At the r2SCAN meta-GGA level, trigonal Ba2CdF6 (space group P-3m1) (at the lattice parameters of Ba2MgF6) (remark: without LO-TO splitting) shows a highest zone-center phonon frequency of 512 cm-1. At the r2SCAN+D3(BJ) level, monoclinic Y2AsPSe8 (space group C2) shows a formation energy of -0.9 eV/atom. At the DFT (PBEsol) level, tetragonal RuCu7 (space group P4/mmm) (remark: without LO-TO splitting) shows a highest zone-center phonon frequency of 260 cm-1. According to DFT (PBEsol), monoclinic ScBi3As4O16 (space group P2) has a volume of 12 Å³/atom. At the r2SCAN0 level, monoclinic LuYO3 (space group P2/m) shows a theoretical band gap of 6.8 eV. At the RPA@PBEsol level, Fe2Ni2In (space group R-3m) (remark: doubtful: it includes the strain energy of another functional's geometry) shows a formation energy of 0.0 eV/atom. According to r2SCAN meta-GGA, Nb2CdC (space group P63/mmc) has a density of 8.159 g/cm³, a mean distance to the nearest neighbour of 2.399 Å, a lattice constant a of 3.158 Å, a lattice constant c of 14.62 Å and a mean distance from the Nb site to its 3 nearest neighbours of 2.176 Å. According to DFT (PBEsol), hexagonal NaAcTe2 (space group P63/mmc) has a lowest optical phonon at the zone centre (negative if imaginary) of 11.79 cm⁻¹, a mean electronic relative permittivity of 6.815, a long-wavelength refractive index (mean over directions) of 2.611 and a birefringence (extraordinary less ordinary index) of -0.143.